DFT results

When gaseous WO2H (name: hydridodioxotungsten) is calculated with ωB97M-V//ωB97X-D3(BJ) (remark: a ground state's spin is unsure; spin-contaminated), the W 5d AO contribution to the excess-electron MO (optimized anion) is 67 %, the W 6s AO contribution to the excess-electron MO (optimized anion) is 25 %, the O 2p AO contribution to the excess-electron MO (optimized anion) is 6 % and the RMS radius of the excess-electron orbital in the relaxed anion is 1.5 Å.
When gaseous W(CO)(NH3) (name: ammine(carbonyl)tungsten) is calculated with ωB97M-V//ωB97X-D3(BJ) (remark: spin-contaminated), the W 5d AO contribution to the excess-electron MO (optimized anion) is 46 %, the C 2p AO contribution to the excess-electron MO (optimized anion) is 30 %, the O 2p AO contribution to the excess-electron MO (optimized anion) is 20 % and the RMS radius of the excess-electron orbital in the relaxed anion is 1.7 Å.
We ran ωB97M-V//ωB97X-D3(BJ) on gaseous WPhCl5 (name: pentachloro(phenyl)tungsten) and found that its W 5d AO contribution to the excess-electron MO (optimized anion) is 67 %, its Cl 3p AO contribution to the excess-electron MO (optimized anion) is 27 % and its RMS radius of the excess-electron orbital in the relaxed anion is 1.8 Å.
When gaseous WF5 (name: tungsten pentafluoride) is calculated with ωB97M-V//ωB97X-D3(BJ), the W 5d AO contribution to the excess-electron MO (optimized anion) is 72 %, the F 2p AO contribution to the excess-electron MO (optimized anion) is 23 %, the proportion of the added electron's orbital lying outside the occupied shells of the free atoms at the optimized anion geometry is 5 % and the RMS radius of the excess-electron orbital in the relaxed anion is 1.3 Å.
When gaseous WF5(NEt2) (name: (diethylamido)pentafluorotungsten) is calculated with ωB97M-V//ωB97X-D3(BJ), the W 5d AO contribution to the excess-electron MO (optimized anion) is 70 %, the F 2p AO contribution to the excess-electron MO (optimized anion) is 21 %, the proportion of the added electron's orbital lying outside the occupied shells of the free atoms at the optimized anion geometry is 6 % and the RMS radius of the excess-electron orbital in the relaxed anion is 1.4 Å.
When gaseous WBr6 (name: tungsten hexabromide) is calculated with ωB97M-V//ωB97X-D3(BJ), the W 5d AO contribution to the excess-electron MO (optimized anion) is 62 %, the Br 4p AO contribution to the excess-electron MO (optimized anion) is 36 % and the RMS radius of the excess-electron orbital in the relaxed anion is 1.9 Å.
When gaseous WCl5(AsH3) (name: (arsine)pentachlorotungsten) is calculated with ωB97M-V//ωB97X-D3(BJ), the W 5d AO contribution to the excess-electron MO (optimized anion) is 66 %, the Cl 3p AO contribution to the excess-electron MO (optimized anion) is 30 % and the RMS radius of the excess-electron orbital in the relaxed anion is 1.8 Å.
When gaseous WF3Cl2 (name: dichlorotrifluorotungsten) is calculated with ωB97M-V//ωB97X-D3(BJ), the W 5d AO contribution to the excess-electron MO (optimized anion) is 67 %, the Cl 3p AO contribution to the excess-electron MO (optimized anion) is 18 %, the F 2p AO contribution to the excess-electron MO (optimized anion) is 10 %, the proportion of the added electron's orbital lying outside the occupied shells of the free atoms at the optimized anion geometry is 4 % and the RMS radius of the excess-electron orbital in the relaxed anion is 1.6 Å.